Computed values

crystal	symmetry	functional	result
Au-Zn-Al compound Au2ZnAl2	Pmmn, No. 59	Eliashberg theory (on r²SCAN's linear response, with PBEsol's spin-orbit correction)	product λ⟨ω²⟩ of EPC constant and mean square phonon frequency 148.3 meV²; r2SCAN logarithmically averaged phonon energy ħω_log, with the spin-orbit coupling correction if any 10.4 meV
Cu-Ag compound Cu2Ag7	I4/mmm, No. 139	r²SCAN	product λ⟨ω²⟩ of EPC constant and mean square phonon frequency 33.2 meV²; r2SCAN logarithmically averaged phonon energy ħω_log, with the spin-orbit coupling correction if any 11.0 meV
antiperovskite La3InO	-	r²SCAN	product λ⟨ω²⟩ of EPC constant and mean square phonon frequency 102 meV²; r2SCAN logarithmically averaged phonon energy ħω_log, with the spin-orbit coupling correction if any 13.1 meV
Ca-La-Rh compound Ca2LaRh	Cmcm, No. 63	r²SCAN	product λ⟨ω²⟩ of EPC constant and mean square phonon frequency 20.7 meV²; r2SCAN logarithmically averaged phonon energy ħω_log, with the spin-orbit coupling correction if any 9.3 meV
Hf3SiC	Cmcm, No. 63	Eliashberg theory (on r²SCAN's linear response, with PBEsol's spin-orbit correction)	product λ⟨ω²⟩ of EPC constant and mean square phonon frequency 376 meV²; r2SCAN logarithmically averaged phonon energy ħω_log, with the spin-orbit coupling correction if any 20.1 meV
ScO	Pmmn	r²SCAN	product λ⟨ω²⟩ of EPC constant and mean square phonon frequency 330 meV²; r2SCAN logarithmically averaged phonon energy ħω_log, with the spin-orbit coupling correction if any 33.1 meV
Sr-Au-Ga compound SrAuGa	Imm2, No. 44	Eliashberg theory (on r²SCAN's linear response, with PBEsol's spin-orbit correction)	product λ⟨ω²⟩ of EPC constant and mean square phonon frequency 64.5 meV²; r2SCAN logarithmically averaged phonon energy ħω_log, with the spin-orbit coupling correction if any 9.5 meV
cubic perovskite BaNbO3	-	r²SCAN	product λ⟨ω²⟩ of EPC constant and mean square phonon frequency 474 meV²; r2SCAN logarithmically averaged phonon energy ħω_log, with the spin-orbit coupling correction if any 38.2 meV
Ta3WB4	Amm2	Eliashberg theory (on r²SCAN's linear response, with PBEsol's spin-orbit correction)	product λ⟨ω²⟩ of EPC constant and mean square phonon frequency 643 meV²; r2SCAN logarithmically averaged phonon energy ħω_log, with the spin-orbit coupling correction if any 27.3 meV
praseodymium silver silicide (PrAg2Si2)	I4/mmm, No. 139	r²SCAN	product λ⟨ω²⟩ of EPC constant and mean square phonon frequency 139.1 meV²; r2SCAN logarithmically averaged phonon energy ħω_log, with the spin-orbit coupling correction if any 18.0 meV
Hf-Pt compound HfPt3	Pmmn, No. 59	r²SCAN	product λ⟨ω²⟩ of EPC constant and mean square phonon frequency 34.1 meV²; logarithmic moment ω_log of the Eliashberg spectral function at the r2SCAN level 12.6 meV
Sc4SiSe3	I4/mmm	r²SCAN	product λ⟨ω²⟩ of EPC constant and mean square phonon frequency 161 meV²; r2SCAN logarithmically averaged phonon energy ħω_log, with the spin-orbit coupling correction if any 21.2 meV
Y-Ni-In compound YNi4In6	I-42m, No. 121	r²SCAN	product λ⟨ω²⟩ of EPC constant and mean square phonon frequency 39.1 meV²; r2SCAN logarithmically averaged phonon energy ħω_log, with the spin-orbit coupling correction if any 11.2 meV
neodymium copper germanide (NdCu2Ge2)	I4/mmm, No. 139	r²SCAN	product λ⟨ω²⟩ of EPC constant and mean square phonon frequency 79.7 meV²; logarithmic moment ω_log of the Eliashberg spectral function at the r2SCAN level 13.5 meV
face-centered cubic Ir	-	Eliashberg theory (on r²SCAN's linear response, with PBEsol's spin-orbit correction)	product λ⟨ω²⟩ of EPC constant and mean square phonon frequency 147 meV²; r2SCAN logarithmically averaged phonon energy ħω_log, with the spin-orbit coupling correction if any 17.9 meV
Sr2AuIn3	Cm	Eliashberg theory (on r²SCAN's linear response, with PBEsol's spin-orbit correction)	product λ⟨ω²⟩ of EPC constant and mean square phonon frequency 41 meV²; r2SCAN logarithmically averaged phonon energy ħω_log, with the spin-orbit coupling correction if any 8.2 meV
BaRhSn4	Cmcm	Eliashberg theory (on r²SCAN's linear response, with PBEsol's spin-orbit correction)	product λ⟨ω²⟩ of EPC constant and mean square phonon frequency 68.1 meV²; r2SCAN logarithmically averaged phonon energy ħω_log, with the spin-orbit coupling correction if any 8.1 meV
Sc3Ni4Si4	Immm	r²SCAN	product λ⟨ω²⟩ of EPC constant and mean square phonon frequency 216 meV²; r2SCAN logarithmically averaged phonon energy ħω_log, with the spin-orbit coupling correction if any 24.6 meV
Tb-Ni-In compound Tb2Ni2In	Cmmm, No. 65	r²SCAN	product λ⟨ω²⟩ of EPC constant and mean square phonon frequency 61.2 meV²; r2SCAN logarithmically averaged phonon energy ħω_log, with the spin-orbit coupling correction if any 11.9 meV
nickel silicide (Ni2Si)	I4/mmm, No. 139	r²SCAN	product λ⟨ω²⟩ of EPC constant and mean square phonon frequency 134 meV²; r2SCAN logarithmically averaged phonon energy ħω_log, with the spin-orbit coupling correction if any 19.1 meV
La4GeS3	I4/mmm, No. 139	r²SCAN	product λ⟨ω²⟩ of EPC constant and mean square phonon frequency 94.7 meV²; r2SCAN logarithmically averaged phonon energy ħω_log, with the spin-orbit coupling correction if any 16.3 meV
NiRu3Al4	Pmmm	r²SCAN	product λ⟨ω²⟩ of EPC constant and mean square phonon frequency 167 meV²; r2SCAN logarithmically averaged phonon energy ħω_log, with the spin-orbit coupling correction if any 22.7 meV
Sc4Zn3Ga	R-3m	r²SCAN	product λ⟨ω²⟩ of EPC constant and mean square phonon frequency 114.6 meV²; logarithmic moment ω_log of the Eliashberg spectral function at the r2SCAN level 17.8 meV
hexagonal Ni3N	-	r²SCAN	product λ⟨ω²⟩ of EPC constant and mean square phonon frequency 345 meV²; r2SCAN logarithmically averaged phonon energy ħω_log, with the spin-orbit coupling correction if any 23.0 meV